First-principles data

Calculations on a surface Hf atom (bonded to 4 O, and to O of the adsorbate; 0.9 Å below the adsorbate-free surface's top heavy atom) beside reacted HCOOH (split into CHO2 (on Hf) and H (on O)) on bare monoclinic HfO2(001) (coverage 0.95 per nm²) with r²SCAN ΔSCF on r²SCAN+rVV10 geometries (remark: its lab check passed, but had no case like this; the surface is metastable, as it has a lower form; its calibration, in a metal, may not carry over; other products may be lower; less sure for a transition metal in a compound) yield a Hf 4f7/2 binding energy (referenced to the vacuum level of the adsorbate-free surface, calibrated to one measured line) of 22.25 eV.